{"formula": "aluminum nitride (AlN)", "case": "defect pair of a gallium dopant on an aluminum site and a titanium dopant on an aluminum site, charge 0, spin 1/2, about C1 symmetry, nucleus: Al with 4 N at 1.86 to 1.90 Å, 3.17 Å from the atom with the most spin", "xc": "PBEsol on HSE06 geometries", "²⁷Al quadrupolar coupling constant [MHz]": 1.82, "N↑ − N↓ in the atom's Voronoi cell [electrons]": 0.006}